{"formula": "tetragonal LiScSe₂O₈", "sg": "I-4, No. 82", "xc": "r²SCAN", "theoretical density [g/cc]": 4.40, "ΔE vs. competing phases [meV/atom]": 85, "cohesive energy per atom [eV/atom]": 4.33}
{"formula": "monoclinic lithium zinc germanate", "sg": "Pc, No. 7", "xc": "r²SCAN", "theoretical density [g/cc]": 4.16, "ΔE vs. competing phases [meV/atom]": -35, "cohesive energy per atom [eV/atom]": 4.53}